DD-RSH-CAM run on sellaite (MgF2), aluminum dopant on a magnesium site finished: nearest-neighbour distance d_NN of Al (neighbour: F), charge +1 = 1.80 Å, off-center displacement of Al (charge state +1) = 0.01 Å, nearest-neighbour distance d_NN of Al (neighbour: F), charge -1 = 2.06 Å, off-center displacement of Al (charge state -1) = 0.15 Å